We ran LDA on the (010) facet of CoNi$_{2}$Al$_{3}$ (space group P2$_{1}$/m) (8.0 Å film) and found that its work function Φ is 4.90 eV. When a sheet of SnGeS$_{2}$Te$_{2}$ is calculated with PBEsol (remark: doubtful), the work function Φ is 5.26 eV. When the (110) facet of D03 Fe$_{3}$Ga (8.0 Å film) is calculated with r2SCAN, the work function Φ is 4.74 eV. We ran r2SCAN on the (110) facet of NiCuAl$_{2}$ (space group P4/mmm) (8.2 Å film) and found that its work function Φ is 4.81 eV. We ran PBEsol on a (001) film of Al (about 10 Å thick, with Ag for the outermost Al) and found that its work function Φ is 4.43 eV. When the (0001) facet of 4H-silver (16.4 Å film) is calculated with r²SCAN+D3(BJ) (remark: doubtful), the work function Φ is 4.36 eV. When Ag (Fm-3m) is measured, the work function is 4.52 eV. We ran PW91 on Sb substituting for S in a sheet of GeS (25% Sb) (remark: doubtful) and found that its work function Φ is 4.48 eV. We ran PBEsol on the (11$\bar{2}$0) facet of LiOsO$_{3}$ (lithium osmate) (space group R$\bar{3}$c) (7.6 Å film) and found that its work function Φ is 5.24 eV. We ran PBEsol on the neutral Se vacancy in a sheet of TiSSe (36-atom cell) (remark: doubtful) and found that its work function Φ is 5.41 eV. We ran vdW-DF-C09 on the (110) facet of MoGeSi (space group I4mm) (9.2 Å film) and found that its work function Φ is 4.23 eV. We ran PBEsol on the (0001) facet of 4H-gold (space group P6$_{3}$/mmc) (4.8 Å film) and found that its work function Φ is 5.53 eV. When Au (phase not stated) is measured, the work function is 5.1 eV (clean surface in vacuum). When the (10$\bar{1}$0) facet of HfTa$_{2}$C$_{3}$ (space group P$\bar{3}$m1) (11.0 Å film) is calculated with revPBE, the work function Φ is 3.95 eV.